{"compound": "Mg at the Σ5 (001) twist grain boundary in bcc Mo", "system": "one solute atom per 0.99 nm²", "method": "RPBE", "remark": "only its sign in r2SCAN was checked against measurements", "change in Griffith work of interfacial separation per solute atom (Rice-Wang, negative if embrittling), solute kept at the site where cleavage finds it [eV]": -1.23}